Computed values

- GeSb2Se4 [R-3m]: rVV10 (remark: without LO-TO splitting) highest phonon wavenumber at q = 0 (without LO–TO splitting) 192 1/cm
- 3R-MoSSe [R3m], at 4 GPa: rev-vdW-DF2 lowest ω_opt(Γ) (< 0 if imaginary) 210.8 1/cm
- OsTlOCl4 [C2/m], +3% biaxial strain in the (100) plane, other dimensions held: r2SCAN+rVV10 mean density of states in a window of roughly ±0.2 eV centred on E_F 0.526 states/eV per atom, E_strain 21.34 meV atom⁻¹, average in-plane stress (tensile positive) 4.774 GPa
- ordered In2As0.5P0.5Bi [I-4]: WC formation enthalpy -0.1 eV per atom